With HSE06, we obtain for tetragonal Ag1 Pd1 Y2 [P4/mmm] a formation energy of -0.68 eV per atom.
With HSE06, we obtain for orthorhombic Ga1 Hf1 Mg1 Zn1 [Pmmm] a density of states within about 0.2 eV of the Fermi level of 0.264 states/eV per atom and a mean Fermi velocity of 7.485 10⁵ m/s.
With optB88-vdW, we obtain for In2GaBSb2P2 [Pmm2] (remark: doubtful: it includes the strain energy of another functional's geometry) a formation energy of 0.09 eV per atom.
Calculations on cubic Co1 Mg1 Ru1 Ta1 [F-43m] with r²SCAN+rVV10 yield a formation energy of -0.23 eV per atom.